Simulation summary

Calculations on YbCuBi (space group P6<sub>3</sub>mc, No. 186) with DFT (r2SCAN) yield a mean phonon frequency (Yb) of 80 cm-1, a mean phonon frequency (Cu) of 108 cm-1 and a mean phonon frequency (Bi) of 87 cm-1.

With DFT (r2SCAN), we obtain for Ag<sub>2</sub>O<sub>3</sub> (disilver trioxide) (space group Fdd2, No. 43) a mean phonon frequency (Ag) of 194 cm-1 and a mean phonon frequency (O) of 435 cm-1.

With DFT (r2SCAN), we obtain for NaAg(CN)<sub>2</sub> (space group C2/c, No. 15) a mean phonon frequency (Na) of 172 cm-1, a mean phonon frequency (Ag) of 83 cm-1, a mean phonon frequency (C) of 636 cm-1 and a mean phonon frequency (N) of 523 cm-1.

With r2SCAN+rVV10, we obtain for Ag<sub>2</sub>GeTe<sub>2</sub>Se (space group Cmc2<sub>1</sub>, No. 36) a mean phonon frequency of 113 cm-1, a Debye temperature of the mean phonon frequency of 216 K, a widest phonon gap of 27 cm-1, a zero point energy of 21.0 meV/atom and an isochoric specific heat at 298 K of 0.233 J/(g K).

Calculations on 6H-perovskite Ba<sub>3</sub>ZnIr<sub>2</sub>O<sub>9</sub> with DFT (r2SCAN) yield a mean phonon frequency (Ba) of 98 cm-1, a mean phonon frequency (Zn) of 155 cm-1, a mean phonon frequency (Ir) of 194 cm-1 and a mean phonon frequency (O) of 375 cm-1.

With r2SCAN+rVV10, we obtain for stannite Cu<sub>2</sub>CdSnTe<sub>4</sub> a mean phonon frequency of 115 cm-1, a Debye temperature of the mean phonon frequency of 221 K, a widest phonon gap of 0 cm-1, a zero point energy of 21.5 meV/atom and an isochoric specific heat at 298 K of 0.223 J/(g K).

With DFT (r2SCAN), we obtain for warwickite MgScO(BO<sub>3</sub>) a mean phonon frequency (Mg) of 314 cm-1, a mean phonon frequency (Sc) of 291 cm-1, a mean phonon frequency (B) of 902 cm-1 and a mean phonon frequency (O) of 493 cm-1.

With DFT (r2SCAN), we obtain for YScO<sub>2</sub>S (space group P4mm, No. 99) a mean phonon frequency (Y) of 172 cm-1, a mean phonon frequency (Sc) of 299 cm-1, a mean phonon frequency (O) of 442 cm-1 and a mean phonon frequency (S) of 206 cm-1.

Calculations on Ru<sub>2</sub>Al<sub>3</sub> (space group I4/mmm, No. 139) with DFT (r2SCAN) yield a mean phonon frequency (Ru) of 188 cm-1 and a mean phonon frequency (Al) of 310 cm-1.

Calculations on Rb<sub>4</sub>SiTe<sub>4</sub> (space group P4<sub>2</sub>/nmc, No. 137) with r2SCAN+rVV10 yield a mean phonon frequency (Rb) of 68 cm-1, a mean phonon frequency (Si) of 314 cm-1 and a mean phonon frequency (Te) of 81 cm-1.

Calculations on Hg<sub>3</sub>AsSe<sub>4</sub>I (space group P6<sub>3</sub>mc, No. 186) with r2SCAN+rVV10 yield a mean phonon frequency (Hg) of 60 cm-1, a mean phonon frequency (As) of 166 cm-1, a mean phonon frequency (Se) of 146 cm-1 and a mean phonon frequency (I) of 67 cm-1.

With r2SCAN+rVV10, we obtain for NaGaBr<sub>4</sub> (sodium tetrabromogallate) (space group Pnma, No. 62) a mean phonon frequency (Na) of 123 cm-1, a mean phonon frequency (Ga) of 193 cm-1 and a mean phonon frequency (Br) of 100 cm-1.

Calculations on CoAl<sub>3</sub>O<sub>6</sub> (space group R3, No. 146) with r2SCAN+U yield a mean phonon frequency (Co) of 358 cm-1, a mean phonon frequency (Al) of 432 cm-1 and a mean phonon frequency (O) of 548 cm-1.

Calculations on AcBr3 (space group P63/m) with r2SCAN+rVV10 yield a mean phonon frequency (Ac) of 81 cm-1 and a mean phonon frequency (Br) of 107 cm-1.

With r2SCAN+rVV10, we obtain for Mn<sub>3</sub>PtS<sub>8</sub> (space group R-3m, No. 166) a mean phonon frequency (Mn) of 225 cm-1, a mean phonon frequency (Pt) of 140 cm-1 and a mean phonon frequency (S) of 266 cm-1.

With r2SCAN+rVV10, we obtain for ordered TlTe<sub>0.5</sub>S<sub>1.5</sub> (space group Pnma, No. 62) a mean phonon frequency (Tl) of 44 cm-1, a mean phonon frequency (Te) of 124 cm-1 and a mean phonon frequency (S) of 185 cm-1.

Calculations on AgPO<sub>3</sub> (silver metaphosphate) (space group P2<sub>1</sub>/c, No. 14) with DFT (r2SCAN) yield a mean phonon frequency (Ag) of 76 cm-1, a mean phonon frequency (P) of 622 cm-1 and a mean phonon frequency (O) of 508 cm-1.

Calculations on Na<sub>2</sub>ZnSn<sub>2</sub>S<sub>6</sub> (space group Fdd2, No. 43) with r2SCAN+rVV10 yield a mean phonon frequency (Na) of 133 cm-1, a mean phonon frequency (Zn) of 146 cm-1, a mean phonon frequency (Sn) of 146 cm-1 and a mean phonon frequency (S) of 234 cm-1.

Calculations on Fe<sub>2</sub>Ni (space group Cmcm, No. 63) with DFT (r2SCAN) yield a mean phonon frequency (Fe) of 217 cm-1 and a mean phonon frequency (Ni) of 193 cm-1.

With DFT (r2SCAN), we obtain for CsCl-type CaPd (space group Pm-3m, No. 221) a mean phonon frequency (Ca) of 168 cm-1 and a mean phonon frequency (Pd) of 73 cm-1.

Calculations on MnP<sub>2</sub>O<sub>7</sub> (space group P-1, No. 2) with r2SCAN+U yield a mean phonon frequency (Mn) of 351 cm-1, a mean phonon frequency (P) of 631 cm-1 and a mean phonon frequency (O) of 537 cm-1.

With DFT (r2SCAN), we obtain for BaMg(SO4)2 (space group R-3) a mean phonon frequency (Ba) of 89 cm-1, a mean phonon frequency (Mg) of 304 cm-1, a mean phonon frequency (S) of 693 cm-1 and a mean phonon frequency (O) of 516 cm-1.

Calculations on CsRb<sub>2</sub>Au<sub>3</sub>Sb<sub>2</sub> (space group R-3m, No. 166) with r2SCAN+rVV10 yield a mean phonon frequency (Cs) of 47 cm-1, a mean phonon frequency (Rb) of 75 cm-1, a mean phonon frequency (Au) of 60 cm-1 and a mean phonon frequency (Sb) of 118 cm-1.

Calculations on Ca<sub>6</sub>InO<sub>8</sub> (space group Fm-3m, No. 225) with DFT (r2SCAN) yield a mean phonon frequency (Ca) of 221 cm-1, a mean phonon frequency (In) of 167 cm-1 and a mean phonon frequency (O) of 350 cm-1.

With DFT (r2SCAN), we obtain for ordered Ga<sub>0.75</sub>Al<sub>0.25</sub>N (space group Cm, No. 8) a mean phonon frequency (Ga) of 244 cm-1, a mean phonon frequency (Al) of 428 cm-1 and a mean phonon frequency (N) of 606 cm-1.

Calculations on PdGeSe<sub>3</sub> (space group C2/m, No. 12) with r2SCAN+rVV10 yield a mean phonon frequency (Pd) of 148 cm-1, a mean phonon frequency (Ge) of 200 cm-1 and a mean phonon frequency (Se) of 157 cm-1.

Calculations on Li<sub>2</sub>C<sub>2</sub>O<sub>4</sub> (lithium oxalate) (space group P2<sub>1</sub>/c, No. 14) with DFT (r2SCAN) yield a mean phonon frequency (Li) of 357 cm-1, a mean phonon frequency (C) of 979 cm-1 and a mean phonon frequency (O) of 505 cm-1.

With DFT (r2SCAN), we obtain for BaCuInF<sub>7</sub> (space group C2/c, No. 15) a mean phonon frequency (Ba) of 95 cm-1, a mean phonon frequency (Cu) of 212 cm-1, a mean phonon frequency (In) of 177 cm-1 and a mean phonon frequency (F) of 277 cm-1.

With r2SCAN+U, we obtain for Mg<sub>2</sub>Mo<sub>3</sub>O<sub>8</sub> (space group P6<sub>3</sub>mc, No. 186) a mean phonon frequency (Mg) of 339 cm-1, a mean phonon frequency (Mo) of 282 cm-1 and a mean phonon frequency (O) of 486 cm-1.

With DFT (r2SCAN), we obtain for ZrCuSiAs-type LaMnAsO a mean phonon frequency (La) of 131 cm-1, a mean phonon frequency (Mn) of 176 cm-1, a mean phonon frequency (As) of 153 cm-1 and a mean phonon frequency (O) of 363 cm-1.

With r2SCAN+rVV10, we obtain for AgSbP<sub>2</sub>S<sub>6</sub> (space group P-1, No. 2) a mean phonon frequency (Ag) of 65 cm-1, a mean phonon frequency (Sb) of 93 cm-1, a mean phonon frequency (P) of 403 cm-1 and a mean phonon frequency (S) of 241 cm-1.

With DFT (r2SCAN), we obtain for Li2SeO4·H2O (space group P21) a mean phonon frequency (Li) of 418 cm-1, a mean phonon frequency (H) of 1683 cm-1, a mean phonon frequency (Se) of 335 cm-1 and a mean phonon frequency (O) of 433 cm-1.